Computed values

trigonal Y2ScN3 in P-3m1, #164, (11-20) surface plane, 6.7 Å slab
functional: HSE
calculated smallest direct gap: 1.916 eV

rhombohedral InSnTe in R-3m, #166, free-standing 2D crystal, 2L
functional: rev-vdW-DF2
electron affinity: 4.9 eV

cubic Cs2OsCl6 in Fm-3m, #225
functional: GGA-PBEsol
lowest optical phonon at the zone centre (negative if imaginary): 50.14 cm⁻¹

monoclinic KAlS2 in C2/c, #15
functional: PBEsol+D3(BJ)
hole mass (harmonic mean over directions): 1.121 m_e